First-principles data

compound & symmetry & functional & remark & highest phonon wavenumber at q = 0 (without LO–TO splitting) [cm-1] \\
\hline
Cs3RbN6Br2 & P4 & PBEsol & without LO-TO splitting & 2094 \\
Mo$_4$Cu & I4/m & PBEsol & without LO-TO splitting & 234 \\
LiRhSe$_2$ & R3m & PBEsol & without LO-TO splitting & 394 \\
Ti$_4$Bi$_2$Sb$_5$As & Amm2 & PBEsol & without LO-TO splitting & 281 \\